Relaxed structures from a DFT study of interstitial H near the interface of amorphous HfO2 on monolayer WSe2

They can include metastable forms and reference structures, such as a clean host or a free molecule. Learned potentials proposed many of the starting structures, and made any amorphous part.

A periodic cell (H9Hf50O104Se32W16, charge -1), relaxed in r2SCAN+rVV10:
211
Lattice="13.1978 0 0 0 11.4296 0 0 0 20.1295" pbc="T T T"
H 9.722 5.837 1.092
Se 8.407 6.513 1.079
Se 5.394 0.639 1.606
Se 8.751 0.628 1.568
Se 12.033 0.609 1.626
Se 3.722 3.427 1.609
Se 0.458 3.455 1.628
Se 7.082 3.458 1.559
Se 10.404 3.498 1.627
Se 2.08 6.334 1.624
Se 5.362 6.305 1.572
Se 0.455 9.169 1.633
Se 3.719 9.225 1.626
Se 7.09 9.243 1.573
Se 10.405 9.174 1.595
Se 2.096 0.585 1.651
Se 12 6.296 1.653
W 7.232 5.436 3.14
W 8.758 2.52 3.244
W 3.723 5.336 3.248
W 8.753 8.091 3.17
W 5.409 8.256 3.197
W 7.092 11.147 3.243
W 2.099 2.493 3.3
W 5.397 2.537 3.258
W 12.021 2.5 3.305
W 0.46 5.358 3.303
W 2.117 8.237 3.298
W 12.021 8.194 3.299
W 0.459 11.066 3.317
W 3.773 11.096 3.31
W 10.359 11.098 3.263
W 10.358 5.375 3.389
Se 5.481 6.307 4.782
Se 7.115 9.156 4.827
Se 8.727 0.63 4.929
Se 3.747 3.463 4.931
Se 7.109 3.525 4.851
Se 2.115 6.317 4.931
Se 3.811 9.164 4.944
Se 10.323 9.152 4.907
Se 2.115 0.592 4.983
Se 11.996 0.589 4.964
Se 5.466 0.654 4.958
Se 10.365 3.448 4.971
Se 0.458 3.461 4.968
Se 8.712 6.324 4.975
Se 12.031 6.309 5.005
Se 0.459 9.161 4.977
H 5.883 6.64 7.011
H 2.899 5.81 7.062
O 5.456 3.456 7.257
H 8.467 7.101 7.277
H 0.364 0.372 7.534
O 3.547 6.116 7.714
O 0.121 10.877 7.715
O 0.94 2.085 7.773
O 10.982 2.493 7.835
O 6.145 6.317 7.89
O 8.389 7.755 7.99
Hf 5.968 1.731 8.054
O 2.816 9.395 8.185
O 4.025 0.978 8.264
O 7.968 1.362 8.449
O 13.092 5.048 8.501
O 1.035 7.684 8.543
Hf 12.689 3.169 8.622
Hf 4.995 4.717 8.715
O 11.93 8.656 8.906
O 6.026 11.145 8.921
O 10.673 6.404 9.025
Hf 2.399 1.902 9.075
O 3.168 3.807 9.134
Hf 2.984 7.534 9.117
Hf 0.646 9.666 9.107
Hf 10.002 8.272 9.297
O 5.001 8.539 9.344
Hf 4.07 10.495 9.269
Hf 9.921 2.022 9.358
Hf 6.828 7.487 9.467
O 8.766 3.752 9.595
Hf 12.727 6.706 9.555
O 5.809 2.9 9.685
O 9.864 11.219 9.719
O 2.09 11.409 9.784
O 8.103 9.206 9.857
Hf 7.798 11.234 9.87
O 0.837 2.93 10.235
O 6.48 5.483 10.176
O 4.062 6.048 10.212
O 11.753 1.341 10.275
O 11.29 3.647 10.33
Hf 9.909 5.192 10.591
O 1.623 6.259 10.604
O 2.237 9.054 10.619
O 8.776 7.032 10.712
O 13.05 10.586 10.924
Hf 7.286 3.33 11.004
Hf 2.346 4.38 10.987
O 8.363 1.456 11.084
O 3.163 2.11 11.112
O 13.102 8.034 11.192
O 10.475 8.982 11.211
O 4.254 10.778 11.341
Hf 11.156 11.109 11.346
O 11.558 6.078 11.395
O 6.374 7.844 11.575
O 7.033 10.507 11.672
Hf 12.626 2.659 11.808
Hf 1.696 11.011 11.821
Hf 5.214 6.069 11.886
O 8.843 4.348 12.111
Hf 1.697 7.755 12.13
Hf 8.423 8.752 12.059
O 6.264 1.915 12.281
Hf 4.364 1.301 12.424
O 0.859 4.255 12.376
O 3.74 4.681 12.381
O 3.797 7.813 12.439
O 6.318 4.445 12.5
Hf 5.25 9.377 12.583
O 0.744 1.253 12.653
O 11.237 1.25 12.733
Hf 11.67 7.667 12.654
O 9.343 10.672 12.865
Hf 7.612 0.527 13.113
O 1.346 9.514 13.159
O 11.766 3.721 13.338
O 2.931 0.173 13.36
O 9.71 8.056 13.497
O 0.412 7.122 13.61
O 5.577 11.303 13.604
O 7.117 8.949 13.693
O 11.879 9.545 13.653
O 8.527 2.258 13.781
Hf 7.816 4.231 13.92
O 3.665 2.486 13.987
O 5.191 6.307 14.046
Hf 0.016 5.065 14.129
O 7.944 6.232 14.072
O 11.414 6.205 14.147
Hf 10.504 2.415 14.237
Hf 4.232 4.374 14.429
Hf 1.848 1.538 14.464
O 2.624 5.615 14.574
O 4.756 9.012 14.604
O 0.67 3.143 14.83
Hf 10.198 10.047 14.78
O 6.194 3.886 15.055
O 9.578 4.271 15.121
Hf 9.714 6.504 15.146
Hf 6.6 7.546 15.071
Hf 0.304 9.41 15.052
O 7.671 11.359 15.096
Hf 3.452 7.307 15.246
O 10.201 0.665 15.271
O 1.187 11.253 15.438
Hf 5.587 10.745 15.547
O 2.031 8.62 15.777
O 10.155 8.354 15.927
O 11.906 10.323 16.017
O 11.478 2.607 16.084
O 13.12 5.199 16.149
O 7.917 6.875 16.409
O 5.144 7.108 16.383
O 2.256 2.091 16.475
O 4.182 4.002 16.526
O 6.026 1.149 16.616
O 6.63 9.363 16.573
O 8.093 2.869 16.833
O 12.865 8.019 16.818
O 3.972 11.082 16.798
Hf 8.271 0.787 16.917
Hf 0.211 3.23 16.891
Hf 11.368 0.588 17.12
Hf 6.16 3.398 17.051
O 10.162 5.845 17.081
O 2.902 6.593 17.065
O 9.581 10.613 17.114
Hf 10.06 3.736 17.242
Hf 1.912 0.158 17.407
O 0.051 1.2 17.593
Hf 1.641 8.02 17.832
Hf 10.752 8.913 17.796
Hf 12.341 6.135 17.903
O 9.927 1.693 17.967
O 6.412 5.148 18.014
Hf 3.178 3.131 18.09
O 11.865 4.107 18.152
Hf 4.688 6.486 18.21
Hf 8.111 6.43 18.312
O 1.35 9.965 18.311
Hf 5.05 0.515 18.411
O 1.383 3.786 18.362
O 7.276 0.07 18.513
O 8.827 8.394 18.546
Hf 7.04 9.44 18.538
O 5.2 2.591 18.643
O 11.673 10.565 18.696
O 3.083 1.141 18.782
O 6.387 7.527 18.827
O 8.965 4.557 18.89
O 0.767 6.625 18.88
O 11.231 7.412 18.931
O 3.564 8.098 18.91
H 12.602 10.453 18.964
O 3.597 4.976 19.146
H 4.067 8.925 19.145
O 5.222 10.107 19.148
H 2.681 5.295 19.276
H 8.466 3.976 19.483

A periodic cell (H9Hf50O104Se32W16, charge +1), relaxed in r2SCAN+rVV10:
211
Lattice="13.1978 0 0 0 11.4296 0 0 0 20.1295" pbc="T T T"
Se 6.945 3.491 1.541
Se 8.614 6.382 1.535
Se 1.984 0.629 1.644
Se 8.633 0.639 1.558
Se 11.927 0.645 1.612
Se 5.283 0.663 1.612
Se 0.356 3.487 1.605
Se 3.613 3.455 1.632
Se 10.295 3.488 1.558
Se 1.984 6.365 1.614
Se 5.257 6.361 1.574
Se 11.923 6.357 1.573
Se 0.355 9.222 1.607
Se 6.969 9.246 1.572
Se 10.283 9.231 1.582
Se 3.614 9.258 1.629
W 8.623 2.554 3.204
W 6.958 5.411 3.187
W 10.262 5.404 3.21
W 5.295 8.288 3.22
W 8.617 8.28 3.22
W 6.977 11.145 3.237
W 1.979 2.53 3.304
W 11.901 2.547 3.271
W 5.311 2.57 3.261
W 0.334 5.398 3.263
W 3.629 5.389 3.254
W 1.998 8.272 3.283
W 11.906 8.252 3.257
W 0.348 11.109 3.306
W 3.648 11.131 3.305
W 10.264 11.128 3.257
Se 5.31 6.363 4.842
Se 5.349 0.675 4.941
Se 8.616 0.671 4.906
Se 3.641 3.498 4.936
Se 7.002 3.529 4.859
Se 10.235 3.519 4.897
Se 1.98 6.35 4.919
Se 11.877 6.348 4.923
Se 8.601 6.357 4.854
Se 3.671 9.205 4.944
Se 6.961 9.224 4.887
Se 10.25 9.213 4.918
Se 1.996 0.63 4.981
Se 11.889 0.649 4.953
Se 0.326 3.512 4.952
Se 0.34 9.194 4.957
H 5.819 6.703 7.055
H 2.818 5.669 7.221
O 5.472 3.436 7.261
H 8.517 7.022 7.332
H 0.396 0.351 7.531
O 0.97 2.068 7.748
O 3.551 6.084 7.696
O 0.16 10.85 7.695
O 10.985 2.528 7.792
O 6.143 6.335 7.891
O 8.435 7.712 8.006
Hf 5.981 1.728 8.095
O 2.858 9.376 8.182
O 4.049 0.957 8.267
O 7.988 1.365 8.453
O 13.129 5.031 8.483
O 1.072 7.668 8.537
Hf 12.713 3.149 8.593
Hf 5.023 4.713 8.714
O 11.967 8.639 8.911
O 6.054 11.136 8.941
O 10.716 6.381 9.048
Hf 2.417 1.883 9.07
O 3.202 3.787 9.113
Hf 3.017 7.518 9.115
Hf 0.68 9.649 9.101
Hf 9.947 2.032 9.323
Hf 10.046 8.247 9.318
Hf 4.096 10.479 9.279
O 5.032 8.518 9.362
Hf 6.865 7.485 9.484
O 8.795 3.754 9.611
Hf 12.777 6.679 9.558
O 5.834 2.907 9.706
O 9.892 11.229 9.688
O 2.123 11.391 9.791
O 8.15 9.197 9.864
Hf 7.83 11.229 9.876
O 11.825 1.337 10.176
O 0.88 2.928 10.207
O 6.513 5.496 10.175
O 4.077 6.012 10.227
O 11.324 3.632 10.315
Hf 9.955 5.179 10.617
O 1.646 6.233 10.596
O 2.284 9.03 10.616
O 8.836 7.027 10.749
O 13.086 10.57 10.92
Hf 7.326 3.319 11.02
Hf 2.406 4.36 10.973
O 8.385 1.445 11.093
O 3.204 2.11 11.113
O 13.147 8.025 11.191
O 10.528 8.987 11.23
Hf 11.198 11.126 11.278
O 11.615 6.053 11.417
O 4.285 10.768 11.353
O 6.422 7.841 11.595
O 7.073 10.498 11.684
Hf 12.673 2.647 11.761
Hf 1.733 10.967 11.832
Hf 5.258 6.065 11.888
O 8.887 4.321 12.136
Hf 1.746 7.728 12.128
Hf 8.477 8.762 12.074
O 6.298 1.92 12.32
Hf 4.393 1.292 12.432
O 0.915 4.21 12.365
O 3.8 4.649 12.383
O 6.373 4.455 12.512
O 3.845 7.791 12.464
O 0.777 1.222 12.648
O 11.255 1.273 12.628
Hf 5.299 9.375 12.584
Hf 11.73 7.656 12.653
O 9.38 10.654 12.889
Hf 7.649 0.517 13.133
O 1.401 9.47 13.175
O 11.779 3.718 13.284
O 2.962 0.153 13.368
O 9.767 8.069 13.541
O 0.459 7.058 13.576
O 5.607 11.291 13.609
O 7.185 8.958 13.717
O 11.971 9.486 13.737
O 8.591 2.239 13.815
Hf 7.86 4.211 13.936
O 3.677 2.46 14.02
Hf 0.031 5.031 14.068
O 7.988 6.22 14.104
O 5.25 6.297 14.064
Hf 10.566 2.381 14.193
O 11.446 6.197 14.165
Hf 1.857 1.504 14.45
Hf 4.264 4.355 14.407
O 2.686 5.596 14.567
O 4.833 9.002 14.608
O 0.625 3.065 14.787
Hf 10.282 9.973 14.779
O 7.662 0.01 15.136
O 10.469 0.578 15.136
O 6.221 3.857 15.062
Hf 6.644 7.547 15.065
Hf 0.376 9.347 15.118
O 9.617 4.268 15.158
Hf 9.75 6.499 15.154
Hf 3.527 7.297 15.22
O 1.194 11.258 15.469
Hf 5.6 10.759 15.556
O 2.191 8.66 15.792
O 10.197 8.312 16.008
O 11.496 2.6 16.081
O 13.179 5.129 16.087
O 11.954 10.18 16.183
O 5.199 7.142 16.403
O 2.186 2.162 16.544
O 7.943 6.893 16.45
O 4.203 3.994 16.554
O 13.119 7.844 16.621
O 6.637 9.399 16.626
O 6.029 1.154 16.681
Hf 0.191 3.197 16.817
O 3.969 11.127 16.8
O 8.101 2.872 16.868
Hf 8.221 0.787 17
Hf 6.174 3.376 17.045
O 2.964 6.53 17.038
O 9.541 10.655 17.011
Hf 11.39 0.573 17.065
O 10.166 5.853 17.124
Hf 10.075 3.722 17.245
Hf 1.887 0.134 17.429
O 0.044 1.196 17.631
Hf 12.302 6.194 17.716
Hf 1.696 7.925 17.788
O 9.938 1.674 17.927
Hf 10.592 9.012 17.881
O 6.453 5.128 18.008
Hf 3.228 3.125 18.1
O 11.907 4.14 18.091
Hf 4.729 6.441 18.192
Hf 8.119 6.41 18.318
O 1.387 9.887 18.253
Hf 5.018 0.501 18.439
O 1.386 3.917 18.396
O 7.25 0.045 18.595
Hf 6.959 9.417 18.594
O 5.174 2.589 18.652
H 1.197 4.871 18.672
O 8.792 8.395 18.669
O 3.062 1.151 18.801
O 0.783 6.411 18.755
O 11.414 7.566 18.843
O 11.498 10.67 18.778
O 8.99 4.568 18.919
O 6.408 7.466 18.914
O 3.566 7.987 18.963
H 12.386 10.548 19.147
O 3.708 4.918 19.189
H 4.027 8.833 19.203
O 5.153 10.077 19.161
H 8.483 3.981 19.497
H 2.968 5.295 19.693

A periodic cell (H9Hf50O104Se32W16, charge +1), relaxed in r2SCAN+rVV10:
211
Lattice="13.1978 0 0 0 11.4296 0 0 0 20.1295" pbc="T T T"
Se 8.63 0.668 1.546
Se 6.942 3.518 1.527
Se 8.611 6.407 1.525
Se 1.976 0.661 1.63
Se 5.276 0.69 1.595
Se 11.921 0.674 1.602
Se 0.348 3.525 1.618
Se 3.61 3.495 1.61
Se 10.291 3.517 1.553
Se 1.977 6.398 1.609
Se 5.244 6.382 1.555
Se 11.92 6.387 1.57
Se 0.349 9.25 1.6
Se 3.602 9.284 1.612
Se 6.965 9.271 1.557
Se 10.279 9.259 1.572
W 5.303 2.6 3.243
W 8.617 2.582 3.194
W 3.62 5.419 3.243
W 6.95 5.438 3.171
W 10.258 5.432 3.205
W 5.288 8.315 3.201
W 8.611 8.307 3.208
W 6.971 11.172 3.221
W 10.259 11.156 3.247
W 1.983 2.561 3.292
W 11.891 2.573 3.268
W 0.331 5.438 3.267
W 1.992 8.3 3.277
W 11.899 8.282 3.251
W 0.342 11.14 3.296
W 3.642 11.159 3.287
Se 6.992 3.558 4.845
Se 5.304 6.394 4.827
Se 8.59 6.385 4.842
Se 5.342 0.703 4.922
Se 8.607 0.697 4.893
Se 11.883 0.675 4.946
Se 0.325 3.539 4.943
Se 3.641 3.528 4.925
Se 10.226 3.546 4.893
Se 1.98 6.383 4.92
Se 11.868 6.38 4.923
Se 0.335 9.225 4.948
Se 3.67 9.236 4.929
Se 10.24 9.243 4.909
Se 6.953 9.251 4.87
Se 1.995 0.659 4.968
H 5.842 6.687 7.045
H 2.833 5.65 7.218
O 5.486 3.427 7.256
H 8.528 7.022 7.32
H 0.409 0.348 7.524
O 0.985 2.064 7.742
O 3.568 6.071 7.685
O 0.173 10.847 7.687
O 11.001 2.516 7.787
O 6.162 6.321 7.883
O 8.447 7.709 7.996
Hf 5.997 1.72 8.09
O 2.873 9.368 8.17
O 4.064 0.95 8.26
O 8.004 1.355 8.448
O 13.142 5.024 8.47
O 1.087 7.659 8.525
Hf 12.728 3.144 8.587
Hf 5.038 4.704 8.71
O 11.982 8.631 8.899
O 6.07 11.128 8.935
O 10.73 6.375 9.04
Hf 2.433 1.875 9.063
O 3.216 3.781 9.109
Hf 3.033 7.51 9.101
Hf 0.696 9.641 9.088
Hf 9.962 2.021 9.319
Hf 10.06 8.241 9.309
O 5.049 8.51 9.346
Hf 4.113 10.47 9.27
Hf 12.79 6.673 9.546
Hf 6.879 7.476 9.476
O 8.809 3.742 9.605
O 5.849 2.898 9.701
O 9.907 11.218 9.684
O 2.139 11.381 9.78
O 8.163 9.188 9.859
Hf 7.846 11.219 9.873
O 11.835 1.327 10.18
O 0.892 2.921 10.202
O 6.528 5.485 10.173
O 4.096 6.013 10.218
O 11.338 3.624 10.307
Hf 9.968 5.17 10.606
O 1.66 6.221 10.585
O 2.302 9.018 10.603
O 8.848 7.018 10.737
O 13.102 10.558 10.906
Hf 7.341 3.31 11.017
Hf 2.417 4.35 10.967
O 8.402 1.437 11.089
O 3.22 2.102 11.104
O 13.162 8.013 11.181
O 10.543 8.976 11.219
O 4.303 10.757 11.344
Hf 11.216 11.112 11.276
O 11.627 6.042 11.409
O 6.435 7.834 11.587
O 7.089 10.488 11.681
Hf 12.683 2.637 11.758
Hf 1.75 10.955 11.818
Hf 5.272 6.059 11.883
O 8.896 4.321 12.128
Hf 1.764 7.715 12.116
Hf 8.493 8.748 12.068
O 6.313 1.908 12.312
Hf 4.408 1.283 12.421
O 0.929 4.2 12.364
O 3.812 4.647 12.374
O 6.38 4.443 12.512
O 3.86 7.787 12.464
O 0.796 1.21 12.628
O 11.276 1.255 12.635
Hf 11.749 7.64 12.644
Hf 5.318 9.367 12.582
O 9.393 10.644 12.883
Hf 7.663 0.508 13.129
O 1.414 9.459 13.159
O 11.785 3.711 13.276
O 2.978 0.143 13.353
O 9.792 8.052 13.524
O 0.478 7.045 13.565
O 5.622 11.283 13.606
O 7.206 8.943 13.714
O 11.986 9.482 13.713
O 8.601 2.236 13.803
Hf 7.874 4.211 13.931
O 3.692 2.454 14.007
Hf 0.051 5.017 14.068
O 8.009 6.217 14.103
O 5.27 6.296 14.059
Hf 10.575 2.37 14.189
O 11.474 6.185 14.17
Hf 1.871 1.496 14.431
Hf 4.281 4.35 14.401
O 2.705 5.592 14.555
O 4.856 8.998 14.608
O 0.612 3.031 14.765
Hf 10.301 9.961 14.76
O 7.667 0.013 15.14
O 10.448 0.57 15.145
O 6.239 3.866 15.068
Hf 6.663 7.537 15.073
Hf 0.393 9.342 15.099
O 9.629 4.253 15.151
Hf 9.775 6.484 15.155
Hf 3.543 7.298 15.208
O 1.214 11.252 15.447
Hf 5.62 10.753 15.552
O 2.209 8.67 15.77
O 10.172 8.314 15.995
O 11.498 2.59 16.079
O 0.047 5.102 16.095
O 11.956 10.167 16.156
O 5.211 7.127 16.404
O 2.19 2.177 16.533
O 4.207 3.985 16.541
O 7.95 6.841 16.46
O 13.137 7.838 16.604
O 6.659 9.384 16.618
O 6.039 1.168 16.687
Hf 0.18 3.157 16.799
O 3.99 11.123 16.788
O 8.112 2.883 16.883
Hf 8.235 0.792 17.002
Hf 6.178 3.374 17.043
O 2.97 6.543 17.017
O 9.543 10.65 17.045
Hf 11.381 0.546 17.069
O 10.227 5.838 17.099
Hf 10.091 3.731 17.241
Hf 1.897 0.134 17.412
O 0.043 1.149 17.59
Hf 12.377 6.182 17.728
Hf 1.716 7.949 17.781
O 9.95 1.676 17.933
Hf 10.6 8.983 17.872
Hf 3.234 3.116 18.102
O 11.941 4.124 18.097
O 6.427 5.112 18.052
Hf 4.717 6.432 18.191
Hf 8.102 6.406 18.337
O 1.385 9.903 18.251
Hf 5.025 0.498 18.435
O 1.3 3.607 18.536
O 7.255 0.046 18.592
Hf 6.977 9.417 18.587
O 5.154 2.603 18.657
O 8.798 8.378 18.669
O 3.076 1.13 18.788
O 0.824 6.474 18.776
O 11.42 7.536 18.828
O 11.534 10.63 18.765
O 9.004 4.577 18.913
O 6.406 7.469 18.91
O 3.585 8.006 18.942
O 3.513 4.971 19.119
O 5.164 10.074 19.148
H 12.438 10.498 19.091
H 0.855 4.131 19.214
H 2.636 5.397 19.215
H 4.061 8.849 19.173
H 8.506 3.979 19.488

A periodic cell (H9Hf50O104Se32W16, net moment 1 μB), relaxed in r2SCAN+rVV10:
211
Lattice="13.1978 0 0 0 11.4296 0 0 0 20.1295" pbc="T T T"
Se 8.396 6.535 1.278
Se 7.016 3.467 1.522
Se 5.284 6.358 1.543
Se 7.011 9.272 1.541
Se 2.058 0.621 1.636
Se 8.702 0.629 1.554
Se 12.006 0.628 1.605
Se 5.346 0.658 1.607
Se 10.383 3.448 1.571
Se 0.429 3.479 1.614
Se 3.683 3.456 1.61
H 9.786 5.726 1.585
Se 12.031 6.341 1.596
Se 2.055 6.358 1.612
Se 0.431 9.207 1.609
Se 10.366 9.222 1.556
Se 3.676 9.255 1.619
W 7.01 5.4 3.137
W 8.694 2.546 3.2
W 5.379 2.567 3.249
W 3.695 5.381 3.245
W 5.363 8.284 3.201
W 8.675 8.289 3.168
W 7.039 11.138 3.232
W 10.339 11.108 3.245
W 2.058 2.52 3.296
W 11.98 2.516 3.283
W 10.431 5.332 3.283
W 0.428 5.392 3.283
W 11.973 8.238 3.254
W 2.074 8.259 3.286
W 0.425 11.097 3.301
W 3.719 11.125 3.302
Se 7.07 3.538 4.842
Se 8.687 6.34 4.775
Se 5.393 6.355 4.818
Se 5.418 0.674 4.938
Se 8.686 0.653 4.894
Se 10.313 3.449 4.938
Se 3.714 3.492 4.925
Se 2.073 6.344 4.927
Se 3.751 9.197 4.94
Se 7.037 9.206 4.867
Se 10.3 9.191 4.897
Se 2.069 0.622 4.979
Se 11.962 0.615 4.953
Se 0.412 3.492 4.957
Se 11.998 6.357 4.968
Se 0.411 9.185 4.952
H 5.809 6.681 7.04
H 2.797 5.678 7.221
O 5.468 3.444 7.255
H 8.488 7.029 7.302
H 0.369 0.365 7.539
O 3.532 6.09 7.696
O 0.13 10.864 7.701
O 0.943 2.085 7.765
O 10.988 2.495 7.825
O 6.122 6.323 7.884
O 8.401 7.716 7.978
Hf 5.966 1.728 8.084
O 2.827 9.388 8.175
O 4.025 0.971 8.261
O 7.971 1.357 8.445
O 13.107 5.049 8.478
O 1.045 7.678 8.538
Hf 12.695 3.173 8.62
Hf 4.997 4.711 8.717
O 11.938 8.645 8.899
O 6.029 11.14 8.926
O 10.684 6.394 9.021
Hf 2.399 1.897 9.075
O 3.171 3.803 9.126
Hf 2.994 7.529 9.115
Hf 0.652 9.659 9.106
Hf 10.011 8.26 9.296
O 5.006 8.529 9.334
Hf 4.073 10.487 9.27
Hf 9.93 2.017 9.354
Hf 6.834 7.48 9.469
O 8.775 3.746 9.595
Hf 12.738 6.698 9.552
O 5.806 2.899 9.697
O 9.872 11.212 9.713
O 8.109 9.195 9.835
O 2.094 11.402 9.782
Hf 7.809 11.224 9.867
O 0.842 2.926 10.231
O 6.492 5.475 10.168
O 4.073 6.041 10.211
O 11.752 1.339 10.28
O 11.304 3.647 10.322
Hf 9.922 5.186 10.591
O 1.633 6.25 10.599
O 2.253 9.044 10.609
O 8.788 7.027 10.711
O 13.056 10.582 10.921
Hf 7.3 3.327 11.009
Hf 2.357 4.37 10.992
O 8.375 1.45 11.082
O 3.171 2.108 11.109
O 13.116 8.031 11.185
O 10.484 8.976 11.207
O 4.267 10.772 11.34
Hf 11.162 11.103 11.347
O 11.57 6.074 11.392
O 6.384 7.839 11.568
O 7.054 10.497 11.67
Hf 12.634 2.653 11.809
Hf 1.703 11.01 11.82
Hf 5.225 6.064 11.887
O 8.856 4.34 12.111
Hf 1.71 7.748 12.125
Hf 8.437 8.742 12.057
O 6.278 1.912 12.283
Hf 4.377 1.296 12.42
O 0.872 4.246 12.379
O 3.753 4.676 12.383
O 3.81 7.806 12.438
O 6.333 4.444 12.504
Hf 5.262 9.369 12.582
O 11.252 1.24 12.744
O 0.755 1.251 12.652
Hf 11.686 7.661 12.651
O 9.359 10.666 12.865
Hf 7.628 0.523 13.109
O 1.357 9.509 13.155
O 11.777 3.716 13.342
O 2.943 0.171 13.357
O 9.726 8.049 13.494
O 0.428 7.11 13.602
O 5.593 11.297 13.599
O 7.129 8.936 13.69
O 11.891 9.54 13.653
O 8.543 2.251 13.788
Hf 7.835 4.226 13.923
O 3.681 2.481 13.986
O 5.209 6.306 14.048
Hf 0.03 5.058 14.132
O 7.966 6.228 14.079
O 11.431 6.201 14.149
Hf 10.52 2.407 14.246
Hf 4.253 4.367 14.431
Hf 1.864 1.538 14.462
O 2.646 5.606 14.582
O 4.771 9.005 14.605
O 0.682 3.138 14.836
Hf 10.21 10.043 14.777
Hf 0.319 9.414 15.045
O 6.217 3.885 15.064
O 9.593 4.265 15.132
Hf 9.736 6.498 15.149
Hf 6.618 7.535 15.071
O 7.691 11.345 15.094
Hf 3.467 7.301 15.249
O 10.201 0.662 15.295
O 1.202 11.248 15.437
Hf 5.61 10.738 15.538
O 2.032 8.604 15.779
O 10.147 8.355 15.928
O 11.914 10.319 16.018
O 11.493 2.602 16.095
O 13.136 5.196 16.157
O 7.928 6.844 16.424
O 5.164 7.102 16.388
O 2.275 2.085 16.477
O 4.202 3.997 16.531
O 6.05 1.144 16.61
O 6.656 9.345 16.563
O 12.86 8.021 16.836
O 3.994 11.073 16.792
Hf 8.295 0.784 16.912
O 8.114 2.868 16.857
Hf 0.227 3.225 16.896
Hf 11.385 0.582 17.134
Hf 6.179 3.396 17.058
O 10.188 5.845 17.089
O 2.921 6.591 17.072
O 9.596 10.605 17.151
Hf 10.079 3.732 17.252
Hf 1.93 0.152 17.404
O 0.07 1.193 17.596
Hf 1.657 8.014 17.835
Hf 10.791 8.906 17.788
Hf 12.354 6.128 17.91
O 9.949 1.691 17.983
O 6.429 5.138 18.039
Hf 3.196 3.12 18.087
O 11.883 4.102 18.166
Hf 4.71 6.479 18.212
Hf 8.14 6.433 18.314
O 1.368 9.96 18.317
Hf 5.069 0.504 18.397
O 1.402 3.774 18.372
O 7.293 0.062 18.509
Hf 7.07 9.435 18.515
O 5.217 2.577 18.648
O 8.85 8.375 18.579
O 11.719 10.55 18.699
O 3.102 1.128 18.783
O 8.99 4.572 18.92
O 0.785 6.621 18.888
O 11.253 7.414 18.946
O 6.419 7.516 18.853
O 3.583 8.089 18.923
H 12.662 10.429 18.921
O 3.609 4.973 19.146
H 4.091 8.919 19.142
O 5.25 10.098 19.146
H 2.687 5.289 19.243
H 8.458 3.979 19.468
